Calculations on Ag1 Fe2 La5 (I4/mcm, tetragonal) with r²SCAN yield a largest spin magnetic moment in an atom-centered sphere of 2.60 μB and a min E(other magnetic orders) − min E(altermagnetic orders) of -43 meV per magnetic atom.
Calculations on YFe(AsO4)2 (I-4m2) with r2SCAN+U yield a largest spin magnetic moment in an atom-centered sphere of 4.17 μB.
Calculations on Co1 Na2 Se2 (Ibam, orthorhombic) with r²SCAN yield a largest spin magnetic moment in an atom-centered sphere of 2.23 μB.
Calculations on Li3 Np1 S4 (P2/c, monoclinic) with r²SCAN yield a largest spin magnetic moment in an atom-centered sphere of 2.35 μB.
Calculations on Co3 Cu1 Hf4 (Pmm2, orthorhombic) with r²SCAN yield a largest spin magnetic moment in an atom-centered sphere of 0.89 μB.
Calculations on FeNb2VSe10 (Pm) with r2SCAN+rVV10 yield a largest spin magnetic moment in an atom-centered sphere of 3.20 μB.
Calculations on F2 Fe3 H4 K1 O12 P3 (C2/c, monoclinic) with r2SCAN+U yield a largest spin magnetic moment in an atom-centered sphere of 3.45 μB, a splitting between spin-up and spin-down bands averaged over the top 1 eV of filled states of 0.002 eV, a mean spin splitting ⟨ΔE_s⟩ of the empty bands (lowest 1 eV) of 0.008 eV and a min E(other magnetic orders) − min E(altermagnetic orders) of 0.3 meV per magnetic atom.
With r²SCAN, we obtain for Mn1 S14 Si2 Y6 (P3, trigonal) a largest spin magnetic moment in an atom-centered sphere of 4.25 μB.
Calculations on Co1 Rh1 Y3 (P21/m, monoclinic) with r²SCAN yield a largest spin magnetic moment in an atom-centered sphere of 1.36 μB.
With r²SCAN, we obtain for Bi1 Mn1 S5 Sr2 (Cmc21, orthorhombic) a largest spin magnetic moment in an atom-centered sphere of 3.46 μB and a min E(other magnetic orders) − min E(altermagnetic orders) of -14 meV per magnetic atom.
Calculations on Ba3Fe2TiO9 (P63mc) with r2SCAN+U yield a largest spin magnetic moment in an atom-centered sphere of 3.93 μB, a splitting between spin-up and spin-down bands averaged over the top 1 eV of filled states of 0.012 eV, a mean spin splitting ⟨ΔE_s⟩ of the empty bands (lowest 1 eV) of 0.002 eV and a min E(other magnetic orders) − min E(altermagnetic orders) of 0.9 meV per magnetic atom.
With r²SCAN, we obtain for As3 Ni1 Pd4 Sr2 (P-4m2, tetragonal) a largest spin magnetic moment in an atom-centered sphere of 0.84 μB.
Calculations on Cr1 Fr2 Ni1 S4 (P-1, triclinic) with r2SCAN+rVV10 yield a largest spin magnetic moment in an atom-centered sphere of 1.82 μB.
Calculations on K1 Rb2 Te4 U1 (P2/m, monoclinic) with r2SCAN+rVV10 yield a largest spin magnetic moment in an atom-centered sphere of 1.73 μB.
With r²SCAN, we obtain for Ni9 Ti1 V2 (P4/mmm, tetragonal) a largest spin magnetic moment in an atom-centered sphere of 1.13 μB.
With r²SCAN, we obtain for Cr1 Rh12 Zn3 (P4/mmm, tetragonal) a largest spin magnetic moment in an atom-centered sphere of 2.56 μB.